Calculated properties

$\mathrm{Ir_{Y}}$ in cubic Y$_2$O$_3$ (Ia$\bar{3}$) (Wyckoff 8a site, 6-fold coordinated by O, mean neighbour distance 2.28 Å) was studied in DD-RSH-CAM (remark: this charge state isn't settled), where its closest iridium–oxygen distance, charge state -3 equals 1.98 Å and its iridium displacement from the lattice site in the -3 charge state equals 1.32 Å.
Within DFT (r2SCAN), $\mathrm{Ir_{Ti}}$ in rhombohedral TiBaO$_3$ is found to have a closest iridium–oxygen distance, charge state -1 of 2.07 Å and an iridium displacement from the lattice site in the -1 charge state of 0.11 Å.